First-principles data

rev-vdW-DF2 predicts that the reaction Co(Cp)* → Co(cyclo[CCHCHCHCH])* + H* on Co(0001) (remark: this method puts whole depositions too far uphill) has a reaction energy at infinite separation of the adsorbed species of 0.10 eV.
r²SCAN+rVV10//rev-vdW-DF2 gives scission of chemisorbed C2H5 into adsorbed CH3 and adsorbed CH2 on CsCl-type RuSi(110) with Ru/Si termination (remark: not checked against measurements) a reaction energy at infinite separation of the adsorbed species of 0.60 eV.
RPBE//rev-vdW-DF2 predicts that the elementary step Al(CH3)F* + * → Al(CH3)* + F* on Al3Ti(110) with Al termination (remark: this method puts whole depositions too far uphill) has a reaction energy at infinite separation of the adsorbed species of 0.41 eV.
rev-vdW-DF2 gives the H-elimination step cyclo[CCCH2CHCHCCHCH]* → cyclo[CCCH2CHCCCHCH]* + H* on an IrAl(110) slab with Al/Ir termination (remark: not checked against measurements) a reaction energy at infinite separation of the adsorbed species of -0.27 eV.
rev-vdW-DF2//r²SCAN+rVV10 predicts that the reaction [CH3S]* + Hf(NMe2)4 → NMe2* + [CH3S]Hf(NMe2)3 (Hf(NMe2)4 = tetrakis(dimethylamido)hafnium) at a full inhibitor layer of methanethiol (bound by MeSH + OH* → CH3S* + H2O; 3.3 per nm²) on non-crystalline HfO2 with 6.7 surface OH groups per square nanometer (1.19 nm² surface unit cell) (remark: not checked against measurements; one patch of a glass that a learned potential made; the separated products may be too high) has a ΔEr for non-interacting reactants going to non-interacting products of -0.07 eV.
r²SCAN+rVV10 gives the reaction CF3C2H4SH → C3H4F3S* + H* (by C-H scission) on bare W(110) surface (1.13 nm² surface unit cell) (remark: not checked against measurements) an annealed-surface reaction energy, separated reactants to adsorbed products of -2.77 eV.
optB88-vdW//rev-vdW-DF2 predicts that the reaction WOCl4* + SiH3* → WOCl3* + SiH3Cl* on the Si-terminated tetragonal WSi2(112) surface (remark: this method puts whole depositions too far uphill; the surface itself rearranges) has a reaction energy at infinite separation of the adsorbed species of 0.17 eV.
rev-vdW-DF2 gives the reaction SiF* → F* + Si* on Si/Ti-terminated Ti5Si3(0001) (remark: not checked against measurements; the program warned about an electronic state) a reaction energy at infinite separation of the adsorbed species of -1.25 eV.